## rhombohedral La2NiMnO6 (#148)
r²SCAN+U results
lanthanum 5d occupation number per atom: 1.1
mean energy of the filled lanthanum 5d states measured from the valence band edge: -3.10 eV
lanthanum 4f occupation number per atom: 0.2
mean energy of the filled lanthanum 4f states measured from the valence band edge: -2.20 eV
nickel 3d occupation number per atom: 8.1
mean energy of the filled nickel 3d states measured from the valence band edge: -2.93 eV

## tetragonal Ag9ZnAl2 (#123)
DFT-r2SCAN results
silver 4d occupation number per atom: 9.8
occupied Ag 4d band center relative to the Fermi level: -5.23 eV
zinc 3d occupation number per atom: 10
occupied Zn 3d band center relative to the Fermi level: -7.73 eV
aluminum 3p occupation number per atom: 2.6
occupied Al 3p band center relative to the Fermi level: -3.51 eV

## orthorhombic RhSbO4 (#65)
DFT-r2SCAN results
oxygen 2p occupation number per atom: 5.0
occupied O 2p band center relative to the Fermi level: -4.96 eV

## hexagonal Bi(CO3)F (#189)
DFT-r2SCAN results
bismuth 6s occupation number per atom: 1.9
mean energy of the filled bismuth 6s states measured from the valence band edge: -8.43 eV
bismuth 6p occupation number per atom: 1.1
mean energy of the filled bismuth 6p states measured from the valence band edge: -4.82 eV
carbon 2p occupation number per atom: 1.4
mean energy of the filled carbon 2p states measured from the valence band edge: -5.98 eV

## orthorhombic Hg2TeO3 (#28)
r²SCAN+rVV10 results
mercury 5d occupation number per atom: 9.9
mean energy of the filled mercury 5d states measured from the valence band edge: -5.56 eV
tellurium 5s occupation number per atom: 1.3
mean energy of the filled tellurium 5s states measured from the valence band edge: -8.42 eV
tellurium 5p occupation number per atom: 1.9
mean energy of the filled tellurium 5p states measured from the valence band edge: -4.28 eV

## monoclinic Mg2Pd3P2 (#12)
DFT-r2SCAN results
palladium 4d occupation number per atom: 9.3
occupied Pd 4d band center relative to the Fermi level: -3.66 eV
phosphorus 3p occupation number per atom: 4.0
occupied P 3p band center relative to the Fermi level: -4.23 eV

## Ba5Nb4O15 (P-3m1)
DFT-r2SCAN results
barium 5p occupation number per atom: 5.9
mean energy of the filled barium 5p states measured from the valence band edge: -10.19 eV
niobium 4d occupation number per atom: 2.6
mean energy of the filled niobium 4d states measured from the valence band edge: -3.14 eV
oxygen 2p occupation number per atom: 5.0
mean energy of the filled oxygen 2p states measured from the valence band edge: -1.79 eV

## monoclinic La2AgAl3 (#8)
DFT-r2SCAN results
lanthanum 5d occupation number per atom: 2.3
occupied La 5d band center relative to the Fermi level: -2.14 eV
lanthanum 4f occupation number per atom: 0.1
occupied La 4f band center relative to the Fermi level: -1.55 eV
silver 4d occupation number per atom: 9.7
occupied Ag 4d band center relative to the Fermi level: -5.32 eV

## rhombohedral Rb4Sc3USe8 (#166)
r²SCAN+rVV10 results
selenium 4p occupation number per atom: 4.9
occupied Se 4p band center relative to the Fermi level: -3.59 eV

## monoclinic Rb2CaUSe4 (#10)
r²SCAN+rVV10 results
rubidium 4p occupation number per atom: 6.0
mean energy of the filled rubidium 4p states measured from the valence band edge: -11.43 eV
uranium 6d occupation number per atom: 2.3
uranium 5f occupation number per atom: 2.9
mean energy of the filled uranium 5f states measured from the valence band edge: -0.92 eV
selenium 4p occupation number per atom: 4.9

## monoclinic BaMgWF7 (#14)
r²SCAN+U results
barium 5p occupation number per atom: 6.0
mean energy of the filled barium 5p states measured from the valence band edge: -11.71 eV
tungsten 5d occupation number per atom: 3.8
mean energy of the filled tungsten 5d states measured from the valence band edge: -2.40 eV
fluorine 2p occupation number per atom: 5.7
mean energy of the filled fluorine 2p states measured from the valence band edge: -4.92 eV

## rhombohedral PdAuS2 (#166)
DFT-r2SCAN results
palladium 4d occupation number per atom: 8.7
occupied Pd 4d band center relative to the Fermi level: -4.07 eV
gold 5d occupation number per atom: 9.5
occupied Au 5d band center relative to the Fermi level: -3.80 eV
sulfur 3p occupation number per atom: 4.5
occupied S 3p band center relative to the Fermi level: -4.39 eV

## cubic BaSrHfSnO6 (#216)
DFT-r2SCAN results
tin 5p occupation number per atom: 0.9
mean energy of the filled tin 5p states measured from the valence band edge: -3.79 eV
oxygen 2p occupation number per atom: 5.1
mean energy of the filled oxygen 2p states measured from the valence band edge: -1.79 eV

## tetragonal SrLaCrO4 (#107)
r²SCAN+U results
lanthanum 5d occupation number per atom: 1.2
mean energy of the filled lanthanum 5d states measured from the valence band edge: -3.34 eV
lanthanum 4f occupation number per atom: 0.2
mean energy of the filled lanthanum 4f states measured from the valence band edge: -2.52 eV
chromium 3d occupation number per atom: 4.1
mean energy of the filled chromium 3d states measured from the valence band edge: -2.39 eV

## cubic Ba2BiSbO6 (#201)
DFT-r2SCAN results
barium 5p occupation number per atom: 5.9
mean energy of the filled barium 5p states measured from the valence band edge: -11.96 eV
bismuth 6s occupation number per atom: 1.7
mean energy of the filled bismuth 6s states measured from the valence band edge: -8.10 eV
bismuth 6p occupation number per atom: 1.2
mean energy of the filled bismuth 6p states measured from the valence band edge: -4.81 eV

## tetragonal Al2PuAmO6 (#121)
r²SCAN+U results
aluminum 3p occupation number per atom: 0.6
occupied Al 3p band center relative to the Fermi level: -6.31 eV
plutonium 6d occupation number per atom: 1.2
occupied Pu 6d band center relative to the Fermi level: -5.17 eV
plutonium 5f occupation number per atom: 5.2
occupied Pu 5f band center relative to the Fermi level: -1.25 eV

## monoclinic Zr3Fe2Pd2As4 (#6)
DFT-r2SCAN results
zirconium 4d occupation number per atom: 3.1
occupied Zr 4d band center relative to the Fermi level: -2.89 eV
iron 3d occupation number per atom: 6.8
occupied Fe 3d band center relative to the Fermi level: -2.72 eV
palladium 4d occupation number per atom: 9.2
occupied Pd 4d band center relative to the Fermi level: -3.61 eV

## orthorhombic Hf2PdGa (#38)
DFT-r2SCAN results
hafnium 5d occupation number per atom: 2.9
occupied Hf 5d band center relative to the Fermi level: -2.19 eV
palladium 4d occupation number per atom: 9.1
occupied Pd 4d band center relative to the Fermi level: -4.06 eV
gallium 4s occupation number per atom: 1.1
occupied Ga 4s band center relative to the Fermi level: -6.97 eV

## monoclinic Mn2Pd8Al (#12)
DFT-r2SCAN results
manganese 3d occupation number per atom: 5.4
occupied Mn 3d band center relative to the Fermi level: -3.20 eV
palladium 4d occupation number per atom: 9.4
occupied Pd 4d band center relative to the Fermi level: -2.80 eV
aluminum 3p occupation number per atom: 2.0
occupied Al 3p band center relative to the Fermi level: -3.86 eV

## monoclinic TlMgRu2O8 (#12)
DFT-r2SCAN results
oxygen 2p occupation number per atom: 4.7
occupied O 2p band center relative to the Fermi level: -4.28 eV

## Li2CdO2 (P-3m1)
DFT-r2SCAN results
cadmium 4d occupation number per atom: 10
mean energy of the filled cadmium 4d states measured from the valence band edge: -6.54 eV
oxygen 2p occupation number per atom: 5.4
mean energy of the filled oxygen 2p states measured from the valence band edge: -1.57 eV

## cubic Eu3Ni4Ga4 (#217)
DFT-r2SCAN results
europium 5d occupation number per atom: 1.8
occupied Eu 5d band center relative to the Fermi level: -2.96 eV
europium 4f occupation number per atom: 6.8
occupied Eu 4f band center relative to the Fermi level: -0.35 eV
nickel 3d occupation number per atom: 8.8
occupied Ni 3d band center relative to the Fermi level: -1.97 eV

## triclinic RbKMnS3 (#2)
r²SCAN+rVV10 results
sulfur 3p occupation number per atom: 4.8
mean energy of the filled sulfur 3p states measured from the valence band edge: -2.36 eV

## tetragonal TaNbMoRh (#99)
DFT-r2SCAN results
tantalum 5d occupation number per atom: 3.8
occupied Ta 5d band center relative to the Fermi level: -2.99 eV
niobium 4d occupation number per atom: 4.1
occupied Nb 4d band center relative to the Fermi level: -2.81 eV
molybdenum 4d occupation number per atom: 5.3
occupied Mo 4d band center relative to the Fermi level: -2.51 eV